Within r2SCAN+rVV10, the reaction MoCl5 → MoCl4* + Cl* at a full inhibitor layer of 1,3-diisopropylimidazol-2-ylidene (bound by IiPr → C9H15N2* + ½ H2; 1.7 per nm²), less one molecule per cell, on bare TiN(100) surface (1.78 nm² cell) (remark: not checked against measurements; its electronic state is in doubt) is found to have a transition-state energy (relative to the separated reactants) of -5.86 eV, an activation barrier (from the adsorbed state) of 0.86 eV, a shift of the transition-state energy by the inhibitor (inhibited less uninhibited surface, each at its best site) of -0.23 eV and a reaction energy (from the separated reactants to the adsorbed products) of -6.80 eV. Within ωB97M-V//r2SCAN+rVV10, the reaction Ru(tmm)(CO)3 → Ru(tmm)(CO)2* + CO (Ru(tmm)(CO)3 = tricarbonyl(trimethylenemethane)ruthenium) at a full inhibitor layer of (dimethylamino)trimethylsilane (bound by SiMe3(NMe2) + H* → SiC3H9* + C2H7N; 3.1 per nm²) on hydroxyl-covered (-111) face of monoclinic-phase HfO₂ with 2.3 singly coordinated and 2.3 bridging OH species per nm² (1.31 nm² cell) (remark: not checked against measurements; from a constrained structure, not a true saddle) is found to have a transition-state energy (relative to the separated reactants) of 4.06 eV, an activation barrier (from the adsorbed state) of 4.54 eV and a shift of the transition-state energy by the inhibitor (inhibited less uninhibited surface, each at its best site) of 3.49 eV. Within r2SCAN+rVV10, the reaction Mo(NtBu)2(NMe2)2 → Mo(NtBu)2(NMe2)* + NMe2* (Mo(NtBu)2(NMe2)2 = bis(tert-butylimido)bis(dimethylamido)molybdenum) at a full inhibitor layer of butanethiol (bound by BuSH → C4H9S* + ½ H2; 6.1 per nm²) on clean tungsten (110) surface (1.48 nm² cell) (remark: not checked against measurements; a surface atom is drawn up, over an unknown barrier; from a constrained structure, not a true saddle) is found to have a transition-state energy (relative to the separated reactants) of 8.51 eV, an activation barrier (from the adsorbed state) of 9.09 eV and a shift of the transition-state energy by the inhibitor (inhibited less uninhibited surface, each at its best site) of 13.95 eV. Within rev-vdW-DF2//r2SCAN+rVV10, the reaction C7H5O* + H2 → benzaldehyde + H* at a full inhibitor layer of benzaldehyde (bound by benzaldehyde → C7H5O* + ½ H2; 2.5 per nm²) on clean ruthenium (0001) surface (1.57 nm² cell) (remark: r2SCAN+rVV10 missed its lab check on layers' densities and losses) is found to have a transition-state energy (relative to the separated reactants) of 0.04 eV, a largest barrier from a minimum on the path itself of 0.18 eV, a reaction energy (from the separated reactants to the adsorbed products) of -0.70 eV, a reaction energy (from the separated reactants to the separated products) of 2.18 eV and a desorption energy of the gaseous product of 2.88 eV. The reaction [C2H3O2]* + Ru(PhEt)(Et-chd) → [C2H3O2]Ru(PhEt)* + Et-chd (Ru(PhEt)(Et-chd) = (1-ethyl-1,4-cyclohexadiene)(ethylbenzene)ruthenium) at a full inhibitor layer of acetic acid (bound by AcOH → C2H3O2* + ½ H2; 6.7 per nm²), less one molecule per cell, on clean copper (111) surface (1.48 nm² cell) was studied in r2SCAN+rVV10 (remark: not checked against measurements; from a constrained structure, not a true saddle; the products lie above the transition state), where its transition-state energy (relative to the separated reactants) equals 0.76 eV.